First-principles data

Q: What does PBEsol on rescaled r²SCAN geometries give for an isolated [001] nanowire with a diameter of 1.07 nm, made of iridium monosilicide (IrSi) in Pnma (40-atom Ir20Si20 repeat unit, axial transport at 300 K) (remark: not checked against measurements)?
A: The ballistic Landauer conductance is 3.43 G₀, the ballistic conductance normalised to cross-sectional area is 0.296 ×10¹⁵ S/m², the ratio of ballistic conductance per cross-sectional area to that of the bulk is 0.897 and the σ/σ_bulk (same constant τ) is 0.515.

Task: estimate the ωB97X-D3(BJ) result for the gas-phase proton-transfer reaction WO(OH)F3 + H2O → WO(OH)2F2 + HF.
Answer: entropy of activation at 298 K and 1 bar (singlet pathway, from separated reactants) -172.7 J/(mol K) and zero-point energy of the singlet transition state relative to the separated reactants 3.8 kJ/mol

Q: What does G0W0@ωB97X-D3(BJ)//ωB97X-D3(BJ) give for gaseous TiCl2(OH)2 (name: dichlorodihydroxotitanium) (remark: not checked against measurements)?
A: The EB of occupied level 7 (numbered from the HOMO, degenerate levels grouped) is 13.2 eV, the EB of occupied level 8 (numbered from the HOMO, degenerate levels grouped) is 13.5 eV, the EB of occupied level 9 (numbered from the HOMO, degenerate levels grouped) is 13.8 eV, the EB of occupied level 10 (numbered from the HOMO, degenerate levels grouped) is 17.8 eV, the EB of occupied level 11 (numbered from the HOMO, degenerate levels grouped) is 24.2 eV and the EB of occupied level 12 (numbered from the HOMO, degenerate levels grouped) is 31.2 eV.

Q: What does LDA on r²SCAN+rVV10 geometries give for a short-circuited Pt(111)/Hf0.5Zr0.5O2(111)/Pt(111) capacitor with the film in the ferroelectric Pca2_1 phase (6 cation planes thick, ordered alloy, fcc Pt strained to fit the film, abrupt single-domain model, polarization counted from cubic fluorite, polarized from bottom to top, with one O vacancy just under cation plane 3 from the bottom (by its place in the cubic fluorite), on a site that is fourfold in the bulk, one per 45 Å², neutral cell) (remark: not checked against measurements; an electrode reconstructed; includes a local reversal of the film's polarization; includes a change in the film far from the defect; includes a slide or shear of the stack; includes the electrode's rearranging)?
A: The ΔE_vac (ref. O2, 0 K, uncorrected) is 3.93 eV.

Task: estimate the DD-r²SCAN result for indium on a lattice site paired with selenium on a lattice site in silicon (Si) (total magnetization (μB): 0 for q = +1, 1 for q = 0) (remark: from an extrapolated curve; such barriers missed their lab check, and real ones can be far lower).
Answer: classical thermal barrier for electron capture from the 1D configuration-coordinate model, starting charge state +1 0.30 eV

Q: What does r²SCAN+rVV10 give for a neutral Te atom on Si's site in clean Si(001)-(2×1) under +3.0% biaxial strain (lateral cell area of 2.51 nm²)?
A: The average length of the Te–host bonds in the third atomic layer, directly beneath a dimer row is 2.62 Å and the mean Te–host bond length at a layer-9 site is 2.68 Å.

Task: estimate the HSE06 + a hydrogenic model with r²SCAN's band mass result for Sc on Cd's site in zinc-blende CdS in F-43m (remark: less sure for a partly filled d or f shell; this method missed its lab check).
Answer: (+/0) thermodynamic transition level above the valence band edge 2.08 eV and (+/0) thermodynamic transition level below the conduction band edge 0.03 eV

Q: What does DD-r²SCAN give for a nitrogen-on-oxygen substitution paired with a titanium-on-hafnium substitution in zircon-type hafnium silicate (energetically preferred configuration in each charge state) (remark: not checked against measurements)?
A: The (0/-) thermodynamic transition level above the valence band edge is 3.10 eV, the pressure dependence of the (0/-1) level above EV, d(ET − EV)/dP is 12 meV/GPa and the linear pressure coefficient of E_CBM − ε(0/-1) is 13 meV/GPa.

Q: What does LAK on r²SCAN geometries give for a Zn atom (bonded to 4 O; 2.46 Å from the defect) at interstitial H (charge -1; as a hydroxyl; nearest metals Zn at 2.5 Å, Zn at 2.5 Å, Zn at 2.5 Å, Zn at 2.6 Å and Zn at 3.1 Å) in amorphous InZnO_x (In/Zn = 1/5) (remark: such values missed their lab check; a learned potential made the glass; it may ionize in a larger cell; metals trap two of the electrons, and in HSE06 such forms are almost never as stable as charge +1)?
A: The zinc-67 quadrupolar coupling C_Q is 14.2 MHz.

Q: What does RPBE ΔSCF on r²SCAN+rVV10 geometries give for an N atom (bonded to 2 C and Si, and to Mo of the surface; one of 2 alike) of intact adsorbed SiH2(NEt2)2 on uncovered (110) face of molybdenum (adsorbate coverage of 0.65 per nm²) (remark: not checked against measurements; at best metastable, as a reacted form is lower)?
A: The core-level N 1s binding-energy shift (relative to N bonded to 2 C and Si in gaseous SiH2(NEt2)2, after adding the adsorbate-free surface's work function) is -0.24 eV.

Task: estimate the r²SCAN-D4/SMD//B3LYP-D4 with no outer waters result for the aqueous conversion of [TaO(C7H4O3)(OH)2(H2O)]⁻ (distorted octahedral, singlet, ligand bound by 1 carboxyl O and 1 phenolic O) to [TaO(C7H4O3)(OH)2]⁻ (square pyramidal, singlet, ligand bound by 1 carboxyl O and 1 phenolic O) (balanced by liquid water; ligand, in any protonation state: salicylate) (remark: not checked against measurements).
Answer: ΔG°(25 °C) 8.4 kJ/mol

Q: What does r²SCAN+rVV10 give for one NH3 molecule in a-GeS2 (diffusion bottleneck in a single cell, its center 2.23 Å from the closest atom of the guest-free glass, closest contact d(N–Ge) = 2.23 Å) (remark: a learned potential made the glass; a lower path may be missing)?
A: The jump distance is 2.7 Å, the maximum net displacement of a glass atom in the jump over the barrier is 1.3 Å, the diffusion barrier of that individual hop from its less stable site, with coarser settings is 0.30 eV and the activation energy for that single hop out of the deeper well (coarser computational settings) is 0.49 eV.

Q: What does r²SCAN on PBEsol geometries give for interstitial sulfur atom at the 1/2⟨111⟩ edge dislocation in niobium (Nb) in Im-3m (b = 1/2⟨111⟩, line direction ⟨112⟩, slip plane (110), defect spacing of 8.0 Å along the line) (remark: this method missed its lab check in other metals)?
A: The Eb to the dislocation, positive if attractive is 1.16 eV.

Task: estimate the RPBE-D3//r²SCAN+rVV10 result for AsH3 adsorbed on hydroxylated bixbyite In2O3(111), with 3.4 bridging OH per nm² (coverage 0.56 per nm², intact) (remark: not checked against measurements).
Answer: electronic adsorption energy ΔE_ads, exothermic negative -0.44 eV

Q: What does optB86b-vdW on r²SCAN geometries give for dissolved Bi in PtAl2 in Fm-3m (rich limits set by the pure elements or spontaneous vacancies, ignoring other compounds) (remark: the same calculation in r2SCAN missed its lab check)?
A: The Pt-rich equilibrium activation enthalpy of diffusion via V_Al, with its most stable site as the zero of energy is 1.46 eV and the Al-rich equilibrium activation enthalpy of diffusion via V_Al, with its most stable site as the zero of energy is 4.14 eV.

Q: What does LDA give for a PtSSe/HfS2 van der Waals bilayer sliding from AbC AbC to AbC BcA stacking, upper PtSSe layer with Se facing HfS2, S facing vacuum and Pt in between (site order bottom to top, uppercase = anion, coherently strained layers) (remark: not checked against measurements; the LDA lacks long-range dispersion)?
A: The AbC AbC-stacked interlayer binding energy is 13.16 meV/Å^2.

Q: What does G0W0@r²SCAN + r²SCAN relaxation energies give for a palladium-on-hafnium substitution in HZO (HfZrO4) in Cmmm (remark: less sure for a partly filled d or f shell; a charge may not be stable; the host's gap may be too narrow; not converged with the cell's size; not checked against measurements)?
A: The (0/-) thermodynamic transition level above the valence band edge is 2.44 eV.

Task: estimate the r²SCAN+rVV10 result for a Cl atom (bonded to Si; accepting 2 H bonds from N; one of 2 alike) of intact adsorbed SiCl4 on AlN(10-10) fully covered with Al-NH2 and N-H groups (one NH2 per top Al, one H per top N) (adsorbate coverage of 1.08 per nm²).
Answer: Cl–Si bond length 2.23 Å, shortest H···acceptor distance among hydrogen bonds accepted from N 2.52 Å and height above the topmost non-hydrogen atom of the adsorbate-free surface 1.3 Å

Q: What does HSE06 give for O interstitial near the o-Hf0.5Zr0.5O2(100)/a-SiO2 interface (4.8 Å from interface 1 in a-SiO2, bonded to 2 Si for q = 0 and to 2 Si for q = -2) (remark: one site in one model; the defect moves or rebonds away from this site)?
A: The total spin magnetisation in charge state 0 is 0.00 μ_B, the distance from the O atom to its nearest bonded neighbor, Si, in the 0 charge state is 1.596 Å and the Q(O) from IAO analysis, charge state 0 is -0.90 e.

Task: estimate the r2SCAN result for a Zn atom (bonded to 4 O; 2.55 Å from the defect) at interstitial H (charge -1; as a hydroxyl; nearest metals Zn at 2.4 Å, Ga at 2.5 Å, Zn at 2.6 Å, Ga at 2.6 Å and In at 3.1 Å) in amorphous In-Ga-Zn-O (In:Ga:Zn = 1:4:1) (remark: such values missed their lab check; a learned potential made the glass; metals trap two of the electrons, and in HSE06 such forms are almost never as stable as charge +1; includes a lasting rearrangement of the glass).
Answer: zinc-67 quadrupolar coupling C_Q -25.2 MHz and η (EFG) 0.73

Task: estimate the ωB97M-V with measured sublimation enthalpies and rev-vdW-DF2's formation energy of the solid result for the reaction 2 Ni(EtCp)2(g) + SiH2I2(g) → Ni2Si(s) + 4 cyclo[C(CHCH3)CHCHCHCH](g) + 3 H2(g) + I2(g) (remark: this method missed its lab check).
Answer: enthalpy change of the reaction at 298 K 2.80 eV

Task: estimate the r²SCAN ΔSCF on r²SCAN+rVV10 geometries result for a Si atom (bonded to 3 H and N; one of 2 alike) of intact adsorbed trisilylamine on clean monoclinic HfO2(001) slab (adsorbate coverage of 0.95 per nm²) (remark: not checked against measurements; the surface is metastable, as it has a lower form; at best metastable, as a reacted form is lower; a bond of the surface opens).
Answer: chemical shift of the silicon 2p3/2 binding energy relative to silicon bound to 3 H and N in SiH3(NSi2H6) vapour -0.56 eV, ground-state (initial-state) contribution to the Si 2p3/2 CLS relative to Si bonded to 3 H and N in gas-phase SiH3(NSi2H6) 0.34 eV and ΔEFS for Si 2p3/2 relative to Si bonded to 3 H and N in gaseous SiH3(NSi2H6) -0.90 eV

Task: estimate the binary-encounter-Bethe (BEB) theory on G0W0 levels//ωB97X-D3(BJ) result for gaseous LuS (name: lutetium monosulfide) (remark: not checked against measurements).
Answer: peak electron-impact TICS 10.6 Å² and electron kinetic energy at the ionisation cross-section peak (E_peak) 56 eV

Task: estimate the HSE06 (relaxed in HSE06) result for a-Ga-Zn-O (Ga:Zn = 1:1) containing an H_i defect (remark: a learned potential made the glass; not checked against measurements; in r2SCAN it would probably ionise first at some sites; a larger cell would probably lower r2SCAN's barrier at some sites).
Answer: inter-site standard deviation of the lowest single-step barrier, metal-bound H to hydroxyl, charge -1 0.34 eV

Q: What does r2SCAN give for a nitrogen-on-gallium antisite defect in gallium nitride (GaN) (charge +3, Cs symmetry, local vibrational mode: the highest of 6, mainly a stretch of N-N)?
A: The KE(defect N)/KE(mode) is 0.61, the fractional contribution to the kinetic energy of the mode from one nitrogen atom located 1.31 Å from the defect nitrogen is 0.34 and the tilt of the defect N atom's oscillation direction away from the c-axis is 13 deg.

Task: estimate the DD-RSH-CAM result for an iridium-on-zirconium substitution in t-zirconia (remark: this charge state isn't settled).
Answer: Δr(Ir) from the lattice site, q = +6 0.31 Å

Q: What does HSE06 at r²SCAN's lattice give for germanium on a lattice site paired with a carbon interstitial in cubic diamond (carbon) (charge +1, C1 but nearly Cs symmetry, local vibrational mode: the 2nd highest of 3 found about its light atoms)?
A: The harmonic frequency is 1675 cm⁻¹.

Q: What does r²SCAN+rVV10 give for the band of the scissor of CH2 bonded to C and N (mixed with the antisymmetric deformation of CH3 bonded to N; 2 modes per cell) at the reacting site after the step N-H* + Hf(NEtMe)4 → N-Hf(NEtMe)3* + HNEtMe on β-Si3N4(0001) with 6.0 NH2 and 6.0 NH per nm² (1.5 nm² cell) (remark: not checked against measurements; the product may have lower forms)?
A: The absolute IR intensity A per cell (E-field perpendicular to the surface) is 0.8 km/mol.

Q: What does r²SCAN+rVV10 give for a free-standing (100) film of 6 cation layers cut from rutile (P42/mnm) GeO2 (2×2 cell, with 3 HF taken up on each face per 51 Å² cell) (remark: not checked against measurements)?
A: The tensile (+) or compressive (−) surface stress along the cell's 5.75 Å axis is 0.68 N/m, the diagonal component of the surface stress tensor perpendicular to the 5.75 Å lattice vector (tension taken as positive) is -0.99 N/m and the absolute off-diagonal component of the surface stress tensor, with one axis along the 5.75 Å cell edge is 0.20 N/m.

Q: What does PBEsol on r²SCAN geometries give for interstitially incorporated W in amorphous Zr2Al2O7 (defect charge +4, EF at mid-gap, mean over cells (lowest-energy site in each)) (remark: not checked against measurements; a learned potential made the glass)?
A: The solution energy referenced to bulk W is 1.88 eV and the solution energy referenced to the isolated W atom is -7.27 eV.

Q: What does PBEsol give for diffusion of the pair of substitutional Ti and a vacancy on Rh sites along the Σ3 (111)[1-10] symmetric tilt grain boundary in CsCl-type RhAl (remark: not checked against measurements; not relaxed in its magnetic state)?
A: The E_segr vs the same defect in bulk RhAl (<0 = bound) is -1.85 eV.

Q: What does HSE06 on r²SCAN geometries give for an O atom (bonded to 3 In and 1 Ga; 3.12 Å from the defect) at an O vacancy (charge 0; the missing O was bonded to 2 In and 1 Ga; nearest metals Ga at 1.6 Å, In at 2.0 Å, In at 2.6 Å, In at 3.1 Å and In at 3.4 Å) in amorphous InGaO_x (In/Ga = 2/1) (remark: such values missed their lab check; a learned potential made the glass)?
A: The ¹⁷O quadrupole coupling C_Q (eQV_zz/h) is 3.01 MHz.